Simulation summary

Formula & Case & Theory & Remark & Result \\
\hline
the reaction SiH3I* → SiH2I* + H* on Si-terminated IrSi(011) (axes b < a < c) & - & RPBE//rev-vdW-DF2 & the saddle has no imaginary mode on a rigid slab; it probably has a faster way to split; the saddle is mainly another motion than the bond's breaking; the reactant is unbound in this method, so this means little & barrier height from the adsorbed reactant to the transition state 0.02 eV \\
(0001) face of titanium with one bromine atom incorporated substitutionally in its first atomic layer & bromine relaxes away from the ideal site & rev-vdW-DF2 & this method missed its lab check on pure metals; magnetic, but relaxed without spin; metastable, as the impurity lies lower away from the site & Br_Ti defect formation energy with chemical potentials fixed by gas-phase HBr minus ½ H$_{2}$ for Br and the elemental solid for Ti -2.07 eV; solute segregation energy (zero at the corresponding site 4.5 Å deep, negative where this site is more stable) -2.71 eV \\
bare Mo(110) surface & surface Mo atom (bonded to 10 Mo, and to I of the adsorbate; level with the adsorbate-free surface's top heavy atom; one of 3 alike) beside reacted EtI (split into C2H5 (on Mo) and I (on Mo)), surface concentration Γ = 0.89 nm⁻² & PBEsol ΔSCF on r²SCAN+rVV10 geometries & its lab check passed, but had no case like this; other products may be lower & E$_{B}$(Mo 3d5/2) (E$_{F}$ = 0, calibrated to one experimental line) 227.67 eV; Mo 3d5/2 relative binding energy (substrate line set to zero) -0.23 eV \\
gas-phase dissociation ZnH(OiPr)⁻ → Zn(OiPr)⁻ + H & - & ωB97M-V//ωB97X-D3(BJ) & not checked against measurements; the ion is at best metastable & energy change on dissociation at 0 K 1.66 eV \\